CsVOF₃ (P4mm) was studied in r2SCAN+rVV10, where its largest site-resolved magnetic moment equals 0.73 Bohr magnetons, its volume magnetization μ_0M equals 0.00 T and its energy by which FM order is favored over the best competing order equals -27 meV per magnetic atom.
Within DD-r2SCANH with spin-orbit coupling, lithium barium aluminum fluoride (LiBaAlF₆) (F-43m) is found to have a computed band gap of 13.98 eV.
Within DFT (PBE), gallium chromium sulfide (GaCrS₃) (Fddd) is found to have a net magnetic moment μ of 0.00 μB per atom.
nickel cobalt oxide (Ni₂CoO₄) (Pmma) was studied in r2SCAN+U, where its largest site-resolved magnetic moment equals 2.72 Bohr magnetons, its volume magnetization μ_0M equals 0.00 T and its energy by which FM order is favored over the best competing order equals -114.9 meV per magnetic atom.